When La3Mg5ScGa6 (space group F222) (on the lattice of La3Y5ScGa6) is calculated with GGA-PBEsol, the mean distance to the nearest neighbour is 2.881 Å and the mean distance from the Mg site to its 8 nearest neighbours is 3.073 Å.
We ran r²SCAN on Ba2PdO3 (space group Immm) (on the lattice of Sr2PdO3) and found that its mean distance to the nearest neighbour is 2.173 Å and its mean distance from the Ba site to its 7 nearest neighbours is 2.628 Å.